First-principles data

Task: estimate the r2SCAN meta-GGA result for La3AgAl3Ge2 in No. 189.
Answer: real permittivity ε′ at 633 nm 2.0 and imaginary permittivity ε″ at 633 nm 25

Q: What does r2SCAN meta-GGA give for dhcp gadolinium?
A: The real permittivity ε′ at 633 nm is 0.14 and the imaginary permittivity ε″ at 633 nm is 16.

Q: What does r2SCAN meta-GGA give for Ba2Sr3Zn2 in No. 65?
A: The real permittivity ε′ at 633 nm is -6.7 and the imaginary permittivity ε″ at 633 nm is 7.7.

Task: estimate the r2SCAN meta-GGA result for CoPt in No. 129.
Answer: real permittivity ε′ at 633 nm -17 and imaginary permittivity ε″ at 633 nm 24